Within r²SCAN, Cs2AgPbBr6 [I4/m] is found to have a N(E) within ~0.4 eV of EF of 0.167 states/eV per atom, a Hill shear modulus of 10.58 GPa, a polycrystalline Young's modulus (Hill) of 27.92 GPa, a VRH Poisson's ratio of 0.320, a longitudinal wave speed cL in a polycrystal of 2.849 km s⁻¹ and a transverse sound velocity vt of the polycrystalline aggregate of 1.466 km s⁻¹.
Within HSE, a neutral Ga-on-Se antisite (GaSe) in GaCu2BaSe4 [I-42m] (32-site supercell, all Δμ = 0 relative to the elemental phases) (remark: doubtful: it includes the strain energy of another functional's geometry) is found to have a formation energy of 1.06 eV.
Within GGA-PBEsol, the (110) surface of Sn3Se4 [C2/m] (7.6 Å film) is found to have an electron affinity (EA) of 4.71 eV.
A (10-10) slab of Al3AgTa2 [P63/mmc] (13.4 Å thick film) was studied in r²SCAN, where its N(E) within ~0.2 eV of EF equals 0.328 states/eV per atom.